According to r2SCAN, harmonic, Be$_{32}$OSe$_{31}$ (#215) (element: O) has a root-mean-square displacement of O along one axis at 298 K by r2SCAN of 0.077 Å.